1. Hf2TaCo4Ge2Si2 (Imm2): r2SCAN+rVV10 (remark: doubtful: it includes the strain energy of another functional's geometry) energy of mixing from Ta3Co4Ge2Si2 and Hf3Co4Ge2Si2 in the Immm structure -14.47 meV/atom
2. HfTa2Co4Ge2Si2 (Immm): r2SCAN+rVV10 (remark: doubtful: it includes the strain energy of another functional's geometry) energy of mixing from Ta3Co4Ge2Si2 and Hf3Co4Ge2Si2 in the Immm structure -23.51 meV/atom